Simulation summary

At the HSE06 with r²SCAN's spin-orbit shift level, a platinum disulfide/bismuth triiodide heterobilayer shows a calculated band gap of the bottom layer of 2.16 eV and a calculated band gap of the top layer of 2.62 eV.
At the HSE06 with r²SCAN's spin-orbit shift level, a lanthanum oxyiodide/hafnium trisulfide heterobilayer shows a calculated band gap of the bottom layer of 1.94 eV and a calculated band gap of the top layer of 4.50 eV.
At the HSE06 with r²SCAN's spin-orbit shift level, a tin monosulfide/indium monoselenide heterobilayer shows a calculated band gap of the bottom layer of 2.39 eV and a calculated band gap of the top layer of 2.13 eV.
According to HSE06 with r²SCAN's spin-orbit shift, MoSi2N4 on SnS2 has a calculated band gap of the bottom layer of 2.46 eV and a calculated band gap of the top layer of 2.40 eV.
According to HSE06 with r²SCAN's spin-orbit shift, a SrFI/indium monoselenide heterobilayer has a calculated band gap of the bottom layer of 2.39 eV and a calculated band gap of the top layer of 5.42 eV.
According to HSE06 with r²SCAN's spin-orbit shift, a Mo0.75W0.25Te2/molybdenum diselenide heterobilayer has a calculated band gap of the bottom layer of 1.79 eV and a calculated band gap of the top layer of 1.33 eV.
At the HSE06 with r²SCAN's spin-orbit shift level, MoTeS on MoSSe shows a calculated band gap of the bottom layer of 1.94 eV and a calculated band gap of the top layer of 1.49 eV.
At the HSE06 with r²SCAN's spin-orbit shift level, WSTe on MoSi2N4 shows a calculated band gap of the bottom layer of 2.40 eV and a calculated band gap of the top layer of 1.65 eV.
According to HSE06 with r²SCAN's spin-orbit shift, an indium oxybromide/tungsten disulfide heterobilayer has a calculated band gap of the bottom layer of 2.04 eV and a calculated band gap of the top layer of 3.65 eV.
At the HSE06 with r²SCAN's spin-orbit shift level, CdBr2 on GaS shows a calculated band gap of the bottom layer of 3.30 eV and a calculated band gap of the top layer of 4.38 eV.
At the HSE06 with r²SCAN's spin-orbit shift level, a cadmium bromide/tungsten diselenide heterobilayer shows a calculated band gap of the bottom layer of 1.72 eV and a calculated band gap of the top layer of 4.38 eV.
According to HSE06 with r²SCAN's spin-orbit shift, a germanium monosulfide/MgPSe3 heterobilayer has a calculated band gap of the bottom layer of 3.04 eV and a calculated band gap of the top layer of 2.38 eV.
At the HSE06 with r²SCAN's spin-orbit shift level, a magnesium iodide/antimony triiodide heterobilayer shows a calculated band gap of the bottom layer of 2.42 eV and a calculated band gap of the top layer of 4.25 eV.
At the HSE06 with r²SCAN's spin-orbit shift level, SbI3 on TiNBr shows a calculated band gap of the bottom layer of 1.60 eV and a calculated band gap of the top layer of 2.42 eV.
At the HSE06 with r²SCAN's spin-orbit shift level, a zirconium trisulfide/phosphorene heterobilayer shows a calculated band gap of the bottom layer of 1.55 eV and a calculated band gap of the top layer of 2.01 eV.
According to HSE06 with r²SCAN's spin-orbit shift, WSTe on PtTeS (remark: unreliable, as it has next to no gap) has a calculated band gap of the bottom layer of 1.23 eV and a calculated band gap of the top layer of 1.65 eV.
According to HSE06 with r²SCAN's spin-orbit shift, a ZrSSe/PtSSe heterobilayer has a calculated band gap of the bottom layer of 2.11 eV and a calculated band gap of the top layer of 1.38 eV.
According to HSE06 with r²SCAN's spin-orbit shift, SrFI on PtTeS has a calculated band gap of the bottom layer of 1.23 eV and a calculated band gap of the top layer of 5.42 eV.
According to HSE06 with r²SCAN's spin-orbit shift, a magnesium iodide/BiClTe heterobilayer has a calculated band gap of the bottom layer of 1.54 eV and a calculated band gap of the top layer of 4.25 eV.
According to HSE06 with r²SCAN's spin-orbit shift, a Mo0.25W0.75S2/PtSTe heterobilayer has a calculated band gap of the bottom layer of 1.23 eV and a calculated band gap of the top layer of 2.05 eV.
At the HSE06 with r²SCAN's spin-orbit shift level, a tungsten diselenide/PtTeSe heterobilayer shows a calculated band gap of the bottom layer of 1.13 eV and a calculated band gap of the top layer of 1.72 eV.
According to HSE06 with r²SCAN's spin-orbit shift, a MoSeTe/MoSSe heterobilayer has a calculated band gap of the bottom layer of 1.94 eV and a calculated band gap of the top layer of 1.59 eV.
According to HSE06 with r²SCAN's spin-orbit shift, a MoSTe/Mo0.25W0.75Te2 heterobilayer has a calculated band gap of the bottom layer of 1.22 eV and a calculated band gap of the top layer of 1.49 eV.
At the HSE06 with r²SCAN's spin-orbit shift level, an yttrium oxyiodide/ZrSeS heterobilayer shows a calculated band gap of the bottom layer of 1.38 eV and a calculated band gap of the top layer of 4.44 eV.